Computed values

r²SCAN+SOC gives Pd2AuIn (P4/mmm) a calculated band gap of 0.00 eV.

HSEsol predicts that Ni$_5$S$_5$O$_3$ (Cm) has a volume of 12.6 A^3/atom.

DFT-PBEsol predicts that Al$_2$Mg$_3$SiO$_8$ (Cm) ((010) biaxial strain, ε = +0.5%) has a calculated E$_g$^dir of 3.531 eV.

PET-OMAD-S (machine-learned potential) gives Ag$_2$SrGeS$_2$Se$_2$ (P2$_1$2$_1$2) a B$_0$ of 42 GPa.

DFT-PBEsol gives Mo$_4$W$_4$Nb$_3$Ta$_3$ (Cmmm) an enthalpy of formation of -0.07 eV per atom.

DFT-r2SCAN gives InNb$_{15}$ (Pm$\bar{3}$m) ([001]–[110] shear strain: +3%) an electronic density of states near the Fermi level (within about 0.4 eV) of 1.064 states/eV per atom, a ΔE vs. the undeformed cell of 1.650 meV/atom and a stress in shear of 0.847 GPa.

PET-MAD-S 1.6 (machine-learned potential) gives Ag$_3$GeF$_7$ (R3m) (remark: without LO-TO splitting) a highest optical phonon frequency at Γ of 529 cm^-1.

PET-OMat-S (machine-learned potential) predicts that Al$_6$CuRu$_2$ (C2/c) (uniaxially strained by -1.5% along [010], zero transverse strain) has a ΔE vs. the undeformed cell of 1.692 meV/atom and a longitudinal stress in uniaxial tension (+) or compression (−) of -2.135 GPa.

DFT-r2SCAN gives Cu$_3$Ag$_4$ (I4/mmm) a volume of 14.8 A^3/atom.

GW (G₀W₀@r²SCAN) gives CdHg2ZnTe4 (R3m) (on the lattice of MgHg2ZnTe4) a calculated band gap of 0.74 eV.

PET-MAD-S 1.6 (machine-learned potential) gives Ge$_5$STe$_4$ (C2/m) (remark: without LO-TO splitting) a highest optical phonon frequency at Γ of 166 cm^-1.

DFT-r2SCAN predicts that Al$_3$AgHg$_4$ (P4/mmm) has a volume of 19.9 A^3/atom.